{"formula": "orthorhombic BrCl3Ta", "sg": "Immm", "case": "S_Br center, on 1 of 8 sublattice sites", "xc": "r²SCAN+D3(BJ)", "lattice constant a [Å]": 6.902, "lattice constant b [Å]": 8.133, "lattice constant c [Å]": 9.257, "mean distance from the doped site to its 2 nearest neighbours [Å]": 2.337, "change in volume per atom [%]": -0.286}
{"formula": "monoclinic lutetium orthovanadate", "sg": "C2/c", "case": "Ir_Lu center, on 1 of 4 sublattice sites", "xc": "HSE06", "lattice constant a [Å]": 4.915, "lattice constant c [Å]": 11.19, "mean distance from the doped site to its 8 nearest neighbours [Å]": 2.334, "change in volume per atom [%]": -1.026}
{"formula": "orthorhombic Mg2SSe2Zn", "sg": "Cmc21", "case": "Sb_Se center, on 1 of 16 sublattice sites", "xc": "HSE06", "lattice constant a [Å]": 12.43, "lattice constant b [Å]": 7.135, "lattice constant c [Å]": 6.580, "mean distance from the doped site to its 4 nearest neighbours [Å]": 2.751, "change in volume per atom [%]": 1.156}
{"formula": "monoclinic Ir6Sc5Sn", "sg": "C2/m", "xc": "r2SCAN", "lattice constant a [Å]": 8.039, "lattice constant b [Å]": 13.36, "lattice constant c [Å]": 4.453}